Calculated properties

r2SCAN predicts that the (110) intermetallic TaNi2Al3 surface (space group P4/mmm) (8.1 Å film) has an E_surf of 2.00 J/m^2.
r2SCAN+D4 gives the (010) surface of Rb2Cd2OSe2 (space group C2/m) (10.6 Å film) (remark: doubtful: it includes the strain energy of another functional's geometry) an E_surf of 0.51 J/m^2.